First-principles data

CCSD(T)//ωB97X-D3(BJ) predicts that the gas-phase dissociation WO2Br2 → WOBr2 + O (remark: not checked against measurements; some of this molecule's thresholds have a large triples correction; a ground state's spin is unsure) has a BDE(0 K) of 7.07 eV.
r2SCAN on r2SCAN+rVV10 geometries predicts that a C atom (bonded to 3 H and O; one of 3 alike) of gaseous trimethoxyborane (B(OMe)3) (in the isolated-molecule limit) has a C Bader charge (ground state) of 0.52 e and a Bader charge on C in the core-hole state, including the charge of the hole of -0.57 e.
HSE predicts that vanadium on the Si site in 4H-silicon carbide (at a cubic (k) Si lattice site, total spin moment 0 μB in the +1 charge state and 1 μB in the 0 charge state) (remark: such values missed their lab check) has a Franck–Condon shift dFC in charge state +1, from the geometry of charge state 0 of 0.36 eV, a Huang–Rhys factor S for relaxation in charge state +1 from the geometry of charge state 0 of 4.1, an effective mode energy in charge state +1, one-dimensional +1/0 configuration coordinate of 80 meV, a Franck–Condon shift dFC in charge state 0, from the geometry of charge state +1 of 0.36 eV, a Huang–Rhys factor S for relaxation in charge state 0 from the geometry of charge state +1 of 4.2 and an effective mode energy in charge state 0, one-dimensional +1/0 configuration coordinate of 79 meV.
LAK on r2SCAN geometries predicts that a Zn atom (bonded to 4 O at 1.89 to 2.12 Å) in a-In–Ga–Zn–O with cation ratio In:Ga:Zn = 5:1:6 (defect-free, melt-quenched sample 4) (remark: such values missed their lab check; a learned potential made the glass) has a ⁶⁷Zn quadrupolar coupling constant C_Q of -29.5 MHz.
HSE06 on r2SCAN geometries predicts that an O atom (bonded to 1 In, 1 Ga and 1 Zn; to 1 In, 1 Ga and 2 Zn without the defect; 2.45 Å from the defect) at an O vacancy holding two H (charge +2; as one H on metal and a hydroxyl; the missing O was bonded to 1 In, 1 Ga and 1 Zn; nearest metals In at 2.0 Å, Ga at 2.0 Å, Zn at 2.5 Å, Zn at 2.9 Å and Ga at 2.9 Å) in amorphous InGaZnO4 (cooled at 3 K/ps) (remark: such values missed their lab check; a learned potential made the glass) has an oxygen-17 quadrupolar coupling C_Q of -4.68 MHz.
r²SCAN predicts that a Hf atom (bonded to 7 O at 2.06 to 2.20 Å; 5.1 Å into the monoclinic HfO2(010) from the electrode's outer plane) in a stack of monoclinic HfO2(010) between W(110) electrodes (remark: one small model of the interface) has a Hf Bader charge (ground state) of 2.72 e.
harmonic transition-state theory on RPBE//rev-vdW-DF2 gives Si₂Cl₆* → 2 SiCl₃* on Si-terminated TaSi₂(101̄2) (remark: a lower path, on which other bonds change too, may exist; DFT didn't follow the whole path; the reactant is unbound in this method, so this means little) a log10 kf(200 °C) in s⁻¹ of -0.5, a log10 kf(300 °C) in s⁻¹ of 1.8 and a log10 kf(400 °C) in s⁻¹ of 3.4.
GGA-PBEsol gives wz-AlN with a cation-site In concentration of 33.3% (ε = +1% (biaxial), (0001) film, Al₃₂In₁₆N₄₈ SQS supercell, collective wurtzite-to-wurtzite inversion via the layered-hexagonal geometry) (remark: not checked against measurements) an energy barrier for polarization reversal of 429.2 meV per formula unit, an energy offset of the reversed-polarization state from the starting state, without dopant migration of -0.2 meV per formula unit and a Psp (half the switching charge along c) of 121.0 μC/cm2.
transition-state theory on rev-vdW-DF2//r2SCAN+rVV10 predicts that the reaction [C5H7N2]* + Ru(tmm)(CO)3 → [C5H7N2]Ru(tmm)(CO)2* + CO (Ru(tmm)(CO)3 = tricarbonyl(trimethylenemethane)ruthenium) at a full inhibitor layer of 1,3-dimethylimidazol-2-ylidene (bound by IMe → C5H7N2* + ½ H2; 3.4 per nm²), less one molecule per cell, on clean (111) facet of Cu (supercell area 1.48 nm², p_gas = 10 Pa) (remark: not checked against measurements; from a constrained structure, not a true saddle; the final products' energy is unknown; with estimated vibrations) has a log10 of the net rate per site in s⁻¹ at 150 °C, for this reaction in the absence of competing ones of -35.0, a log10 of the net rate per site in s⁻¹ at 250 °C, for this reaction in the absence of competing ones of -28.5 and a log10 of the net rate per site in s⁻¹ at 350 °C, for this reaction in the absence of competing ones of -24.0.
RPBE + a Boltzmann size-effect model predicts that Pt₅AgSi (P4/mmm, no. 123) (single-crystalline, specularity parameter p = 0, average over crystal orientations) (remark: not checked against measurements; its bulk resistivity comes from a calculation that missed its lab check) has a film resistivity ρ at t = 5 nm, T = 295 K of 24.4 μΩ cm, a film resistivity ρ at t = 10 nm, T = 295 K of 19.9 μΩ cm, a film resistivity ρ at t = 20 nm, T = 295 K of 17.5 μΩ cm and a film resistivity ρ at t = 50 nm, T = 295 K of 16.1 μΩ cm.
r2SCAN-D4/SMD//B3LYP-D4 predicts that water attack on the SiN_x model cluster Si(OH)₂F-NHSiH₃ in the aqueous phase with rupture of the Si–N bond (associative route in pure H₂O, 3 explicit waters in addition to the reactants) (remark: this method missed its lab check) has a ΔG(TS4) vs. separated reactants (Si–N cleavage, 25 °C) of 6.6 kJ mol⁻¹ and a G(product complex) − G(separated reactants) at 25 °C of -28.9 kJ mol⁻¹.
rev-vdW-DF2 gives AlH(CH₃)Cl(a) → AlHCl(a) + CH₃(a), θ-CuAl₂(001), Al termination (remark: this method puts whole depositions too far uphill) a ΔrE for separately adsorbed species of 0.26 eV.
a collision-limit estimate on ωB97M-V//PBE0-D3(BJ) gives the gas-phase reaction GeCl3(OtBu) → GeCl3 + OtBu (remark: not checked against measurements) a log₁₀ of the upper-bound high-pressure-limit rate coefficient in s⁻¹ at 200 °C of -19.6, a log₁₀ of the upper-bound high-pressure-limit rate coefficient in s⁻¹ at 300 °C of -12.7 and a log₁₀ of the upper-bound high-pressure-limit rate coefficient in s⁻¹ at 400 °C of -7.9.
ωB97M-V//ωB97X-D3(BJ) gives the gas-phase dissociative ionization e⁻ + SiMe2Ph → SiMePh⁺ + CH3 + 2 e⁻ (remark: not checked against measurements) a thermodynamic threshold energy at 0 K of 10.00 eV.
r²SCAN gives a Zn atom (bonded to 4 O; 3.79 Å from the defect) at an O vacancy (charge 0; the missing O was bonded to 1 Ga and 2 Zn; nearest metals Ga at 1.6 Å, Zn at 1.6 Å, Zn at 2.8 Å, Zn at 3.0 Å and Zn at 3.3 Å) in a-In–Ga–Zn–O with cation ratio In:Ga:Zn = 2:1:1 (remark: not checked against measurements; a learned potential made the glass; with the core hole its sign may differ) a Zn 1s BE shift (initial state only) vs. mean Zn BE of the defect-free film of -0.09 eV and a Zn 1s binding energy shift in the initial-state approximation, relative to the same atom without the defect of -0.25 eV.
r2SCAN+rVV10 gives the 180° domain boundary on (101̄0) in wurtzite Ga₀.₈₃₃Y₀.₁₆₇N (IDB* boundary (zigzag), random-alloy model with 216 sites, one configuration only) a mean Ga bond length inside a domain of 1.963 Å, a mean Y bond length inside a domain of 2.218 Å, a mean bond distance around Ga atoms at the domain wall of 1.957 Å and a mean bond distance around Y atoms at the domain wall of 2.244 Å.
r2SCAN with HSE06 band edges predicts that W on the Ge site (W(Ge)) in alpha-quartz germanium dioxide has a 0–0 transition energy for hole capture starting from charge state +1 of 3.34 eV, a relaxation energy E_rel (hole capture, initial charge +1) of 1.15 eV, a mean phonon energy Eph for capture of a hole by the +1 charge state of 92 meV, a lower bound on the Huang–Rhys factor S for hole capture in charge state +1 of 12.4, a classical activation energy for non-radiative capture of a hole by the defect with charge +1 of 1.05 eV and a spectral width of the emission at T = 300 K (h⁺ capture, initial q = +1) of 0.79 eV.
HISS predicts that an O vacancy in amorphous In-Zn oxide (In:Zn = 1:2) (156-atom sample no. 1) (remark: a learned potential made the glass; not checked against measurements) has an EC − ε(+2/0) with each charge state at its lowest-energy site of -0.13 eV.
B2GP-PLYP-D3(BJ)//ωB97X-D3(BJ) gives the gas-phase dissociative electron attachment e⁻ + BHEt2 → BEt2⁻ + H (remark: not checked against measurements) a thermodynamic threshold energy at 0 K of 4.15 eV.
HSE06 on r2SCAN+rVV10 geometries gives a pair of identically oriented InSe monolayers stacked as AbbA BccB (+2% in-plane biaxial strain, sites labeled bottom to top, uppercase for anions and lowercase for cations) (remark: not checked against measurements) a calculated Eg of 1.50 eV.
r2SCAN on r2SCAN+rVV10 geometries predicts that a surface O atom (bonded to In, and to Mo of the adsorbate; 1.1 Å above the adsorbate-free surface's top heavy atom) beside the adsorbed product of the step MoO2Cl2 → MoO2Cl* + Cl* on uncovered (111) face of In₂O₃ in its bixbyite form (surface coverage 0.56 nm⁻²) (remark: the product may have lower forms) has an O Bader charge (ground state) of -0.96 e and a Bader charge on O in the core-hole state, including the charge of the hole of -0.63 e.
PBE0-D3(BJ)//ωB97X-D3(BJ) gives the gas-phase dissociation BH3(SMe2) → BH3 + Me2S (remark: not checked against measurements) a BDE(0 K) of 1.24 eV.
r2SCAN on r2SCAN+rVV10 geometries predicts that Mg in place of Ga paired with O in place of N at the 180° domain wall on (10-10) in wurtzite GaN (the zigzag inversion boundary IDB*, charge 0, defect at (0.333, 0.667, 0) and (0.333, 0.667, -0.5) of the non-polar parent's cell, one defect per 99 Å² of wall, wall moving held flat) (remark: not checked against measurements) has a migration barrier for the domain-wall step through the defect, easier direction of 3.230 eV, a barrier to the wall stepping through the defect in the less favorable direction of 3.254 eV, a highest overall energy barrier for domain-wall motion past the defect in the easier direction of 3.512 eV, a maximum cumulative energy rise as the domain wall passes the defect, harder direction of 3.895 eV and a ΔE‡ for motion of the undefected domain wall, same area of wall of 3.418 eV.
transition-state theory on HSE06-D3(BJ)//r2SCAN+rVV10 predicts that the reaction MoO2Cl2 → MoO2Cl* + Cl* at a full inhibitor layer of acetylacetone (enol) (bound by Hacac + OH* → C5H7O2* + H2O; 3.3 per nm²), less one molecule per cell, on amorphous HfO₂ with 6.7 OH/nm² (supercell area 1.19 nm², p_gas = 10 Pa) (remark: not checked against measurements; from a constrained structure, not a true saddle; one patch of a glass that a learned potential made; the product can fall back, so it assumes a further step that takes 1 s; the top may be a constrained point on the way into the layer; with estimated vibrations) has a log10 of the net rate per site in s⁻¹ at 250 °C, for this reaction in the absence of competing ones of -1.5, a log10 of the net rate per site in s⁻¹ at 400 °C, for this reaction in the absence of competing ones of -3.2 and a log10 of the net rate per site in s⁻¹ at 550 °C, for this reaction in the absence of competing ones of -5.1.
r2SCAN+rVV10//rev-vdW-DF2 gives the reaction Ru(C6H6)(chd)* + O* → Ru(chd)* + cyclo[CH(O)CHCHCHCHCH]* on Ru(0001) (chd: 1,3-cyclohexadiene) (remark: the same calculation in rev-vdW-DF2 missed its lab check; the path may rise further; only an estimate, as no saddle converged) an activation barrier from reactants adsorbed at infinite separation of 1.29 eV.
DFT-LDA predicts that rutile TiO2 with 1 Y for Ti and 1 interstitial H in 8 formula units (lowest arrangement found, stress-free, space group P1, the ideal rutile cell's axes a ≤ b) (remark: not checked against measurements) has a lattice parameter a of 4.560 Å, a unit-cell dimension b of 4.718 Å, a c lattice parameter of 2.995 Å, a V/f.u. of 32.18 Å³ and a largest absolute difference between a cell angle and 90° of 2.6 deg.
PBE0-D3(BJ) predicts that the gas-phase reaction BH3(NMe3) → BH3 + NMe3 has a B-N internuclear distance to the outgoing ligand in the undissociated reactant of 1.630 Å, a total Wiberg-Mayer bond index to the leaving ligand of 0.73, a relaxed force constant (1/compliance constant) of the scissile bond of 209 N/m, a q_Bader(leaving ligand) in the reactant of 0.06 e and an electronic dissociation energy with fragments kept at their geometries in the reactant of 242 kJ mol⁻¹.
a collision-limit estimate on ωB97M(2)//PBE0-D3(BJ) gives the gas-phase reaction [Hf(OMe)4]2 → 2 Hf(OMe)4 (remark: not checked against measurements) a log₁₀ of the upper-bound high-pressure-limit rate coefficient in s⁻¹ at 200 °C of 1.7, a log₁₀ of the upper-bound high-pressure-limit rate coefficient in s⁻¹ at 300 °C of 4.5 and a log₁₀ of the upper-bound high-pressure-limit rate coefficient in s⁻¹ at 400 °C of 6.5.
HSE06-D3(BJ)//r2SCAN+rVV10 predicts that the etch step (*NH)2(*O)Si(OH) + HCl(g) → (*NH)(*O)SiCl(OH) + *NH2 (HCl breaking the Si-N back bond) on amorphous Si₂N₂O surface with 1.7 NH₂/nm², 3.4 OH/nm² and 3.4 NH/nm² (reacting Si: initial d(Si-O) = 1.62, 1.66 Å, d(Si-N) = 1.70, 1.73 Å, 1.73 Å bond broken, 1.18 nm² supercell) (remark: one patch of a glass that a learned potential made; one site of one small amorphous model; the saddle covers only a later part of the step; the surface is metastable, as it has a lower form) has a calculated energy gap Eg of the thin slab with its surface states at the transition state of 5.25 eV.
r2SCAN with semicore states gives an O atom (bonded to 1 Ga and 2 Zn at 1.80 to 2.01 Å) in amorphous In-Ga-Zn oxide (In:Ga:Zn = 2:1:2) (defect-free, quenched sample 3) (remark: such values missed their lab check; a learned potential made the glass; the sign means little, as η is near 1) an oxygen-17 quadrupolar coupling C_Q of 3.22 MHz.
r2SCAN+rVV10 gives strontium-doped ZrO₂, antipolar orthorhombic phase (Pbca), 3.12% of cation sites doped, 1.56% of oxygen sites vacant as compensation (polar-phase (001) in-plane lattice, ε∥ = -1%, this phase in its lowest-energy epitaxial orientation, single quasirandom Zr₃₁SrO₆₃ supercell) an effective coordination of Sr atoms of 6.3, a mean bond length around Sr of 2.448 Å, an effective coordination of Zr atoms of 6.7, a mean bond length around Zr of 2.140 Å, an effective coordination of O atoms of 3.4 and a mean bond length around O of 2.140 Å.
harmonic transition-state theory on rev-vdW-DF2 predicts that the reaction Ir(cod)(Cp)* + O* → Ir(cod)* + cyclo[CH(O)CHCHCHCH]* on Ir(111) (cod: 1,5-cyclooctadiene) (remark: this method missed its lab check on barriers; the path may rise further; only an estimate, as no saddle converged) has a lg(kf/s⁻¹) at 200 °C, site-normalised, unit coverages of 1.1, a lg(kf/s⁻¹) at 300 °C, site-normalised, unit coverages of 3.3, a lg(kf/s⁻¹) at 400 °C, site-normalised, unit coverages of 4.8 and a log10(k_rev/s⁻¹) at 300 °C, per site at unit coverages of -17.1.